amorphous In-Ga-Zn-O (In:Ga:Zn = 2:3:1), In atom (bonded to 6 O; 3.06 Å from the defect) at interstitial H (charge +1; as a hydroxyl; nearest metals Ga at 2.5 Å, Zn at 2.6 Å, Zn at 2.8 Å, In at 2.9 Å and In at 2.9 Å); LAK on r²SCAN geometries (remark: such values missed their lab check, which had only other elements; a learned potential made the glass); quadrupole coupling constant C_Q of ¹¹⁵In 257 MHz
outward diffusion of H at the ferromagnetic Ni(100) surface, 1.8 H atoms/nm², from its most stable site up to 2.15 Å deep to that on the surface, no tunneling; RPBE + harmonic transition-state theory on rescaled rev-vdW-DF2 geometries and vibrations (remark: the same calculation in rev-vdW-DF2 missed its lab check); lg(k/s⁻¹) at 200 °C 9.1; lg(k/s⁻¹) at 300 °C 9.8; lg(k/s⁻¹) at 400 °C 10.3
B1 PbS, Cl dopant on a S site; HSE06; d_min(Cl–Pb), q = +1 3.12 Å; Cl displacement from the ideal lattice site, charge state +1 0.00 Å
fluorinated (001)-oriented m-HfO2 slab with 7.6 bridge-bonded F atoms per nm², O atom (bonded to H and C; donating an H bond to O) of intact adsorbed acetylacetone (enol), 0.95 nm⁻² coverage; HSE06 ΔSCF on r²SCAN+rVV10 geometries (remark: not checked against measurements; one of several forms of this termination; the surface is metastable, as it has a lower form); O 1s BE shift vs. O bound to H and C in Hacac vapor 0.98 eV
cod* + O* -> cyclo[CH2CH2CHCHCH2CHCHCH]* + OH* on platinum (111), cod: 1,5-cyclooctadiene; harmonic transition-state theory on RPBE//rev-vdW-DF2; log10 of the forward rate constant in s⁻¹ at 200 °C, per site at unit coverages 2.8; log10 of the forward rate constant in s⁻¹ at 300 °C, per site at unit coverages 4.6; log10 of the forward rate constant in s⁻¹ at 400 °C, per site at unit coverages 5.9; common logarithm of the rate constant of the back reaction in s⁻¹ per site, at 300 °C and unit coverages 2.4
AlN(10-10), with one NH2 on each top Al and one H on each top N, N atom (in C9H17N2Zr; bonded to 2 C and Zr; accepting an H bond from N; one of 2 alike) of the adsorbed product of the step N-H* + ZrCp(NMe2)3 → N-Zr(C5H5)(NMe2)2* + HNMe2, coverage 1.08 per nm²; r²SCAN ΔSCF on r²SCAN+rVV10 geometries (remark: not checked against measurements; the product may have lower forms); ΔBE N 1s vs. isolated ZrCp(NMe2)3 molecule (N bonded to 2 C and Zr, 3-atom average) -1.51 eV; initial-state part of the N 1s shift (relative to N bonded to 2 C and Zr in gaseous ZrCp(NMe2)3, a mean over 3 such atoms) -0.65 eV; final-state (screening) part of the N 1s shift (relative to N bonded to 2 C and Zr in gaseous ZrCp(NMe2)3, a mean over 3 such atoms) -0.86 eV
Al(C2H5)3 on Al3Ta(110) with Al termination and an I precoverage of 5.0 per nm², supercell area of 1.4 nm²; r²SCAN+rVV10//rev-vdW-DF2 (remark: the same calculation in rev-vdW-DF2 missed its lab check on clean surfaces; an adsorbed state may be short-lived); ΔE_ads (negative for stable adsorption) -0.70 eV
an extra Fe atom in amorphous InGaZnO4, charge +3, Fermi level at mid-gap, mean over cells' lowest sites; DD-PBE0 on r²SCAN geometries (remark: not checked against measurements; a learned potential made the glass); solution energy relative to a free Fe atom -7.37 eV
Si [Fd-3m], (310) cleavage, atoms of one plane partitioned between the two half-crystals; PBEsol on rescaled r²SCAN geometries (remark: not checked against measurements; may be of another magnetic state); Griffith work of fracture after relaxation in a 1×1 in-plane cell (both fracture surfaces together) 3.06 J m-2
amorphous In-Ga-Zn-O (In:Ga:Zn = 2:1:2), In atom (with a share of the trapped electrons; neighbours O at 2.16, 2.27, 2.27 and 2.36 Å; nearest metal In at 3.04 Å; 1.6 Å from the defect) at an O vacancy with one H 2.3 Å away (charge -1; as H on metal; the missing O was bonded to 2 In and 1 Zn; the metals nearest to the vacant site are In at 1.6 Å, In at 1.8 Å, Zn at 2.3 Å, Zn at 2.8 Å and Zn at 3.3 Å); r2SCAN (remark: not checked against measurements; a learned potential made the glass; metals trap two of the electrons, and in HSE06 such forms are almost never as stable as charge +1; without the cell's charged background, about 0.2 eV higher per unit of positive charge; with the core hole its sign may differ); initial-state In 1s core-level shift (CLS) from the mean In binding energy in the defect-free film 0.52 eV; initial-state In 1s core-level binding energy shift relative to the same atom in the defect-free structure 0.21 eV
α-cristobalite SiO2(101) slab with 4.9 single Si–OH groups per square nanometer of surface, reaction O-SiMe(NMe2)2* + H2O → O-SiMe(NMe2)(OH)* + HNMe2 (co-reactant's ligand exchange; following O-H* + SiMe(NMe2)3 → O-SiMe(NMe2)2* + HNMe2; the grafted Si is bonded to one O of the surface), cell area 1.63 nm²; HSE06-D3(BJ)//r²SCAN+rVV10 (remark: not checked against measurements; the by-product is still bonded); relative energy of the adsorbed product state before desorption (separated reactants = 0) 0.22 eV
SiH3 adsorbed on Si-terminated TaSi2(10-12) precovered with 7.9 CH3 per nm², 1.53 nm² cell; optB88-vdW//rev-vdW-DF2 (remark: the same calculation in rev-vdW-DF2 missed its lab check on clean surfaces; the surface itself rearranges; the layer has a lower arrangement that the search missed); ΔEf [SiH4(g)/H2(g) reference] -0.40 eV; change in E_ads with respect to the pristine surface (positive = less strongly bound) 0.43 eV
interstitial Cl in amorphous Ga-Zn oxide (Ga:Zn = 1:1), at a site where it rests at charge -1 as a chloride ion, with Cl bonded to Zn at 2.39 Å, Zn at 2.41 Å, Fermi level at the conduction band minimum, against ½Cl2; HISS (remark: a learned potential made the glass; not checked against measurements; one site in one model); defect formation energy E^f[X^q] for q = -1 -2.40 eV
gas-phase dissociative ionization e⁻ + SeH(hmds) → Se(hmds)⁺ + H + 2 e⁻, hmds: bis(trimethylsilyl)amido; PBE0-D3(BJ)//ωB97X-D3(BJ) (remark: not checked against measurements; a ground state's spin is unsure); thermodynamic threshold (T = 0 K) 10.02 eV
K substituted at the W position in non-crystalline W50Si20N30, sample mean, one value per site; r2SCAN (remark: a learned potential made the glass); Bader charge on the K atom 0.64 e; atoms-in-molecules (AIM) volume of K 13.7 Å³; atomic magnetic moment of K 0 Bohr magnetons; shortest K–X distance (X = any atom) 2.39 Å
NbC [Fm-3m], Pt diffusion by exchange with a vacancy, on the Nb sublattice, in a pair with one Nb vacancy; PBEsol on r²SCAN geometries (remark: the same calculation in r2SCAN missed its lab check; the ideal crystal is unstable in this method); Q at fixed vacancy concentration 3.42 eV